Simulation summary

O<sub>2</sub> adsorbed on the clean ZrN(100) surface (molecular adsorbate, areal density 0.73 nm⁻²) was studied in r2SCAN+rVV10 (remark: the program warned about an electronic state), where its shortest bond from adsorbate O to surface Zr equals 2.04 Å and its largest change in O-O bond length on adsorption equals 0.227 Å.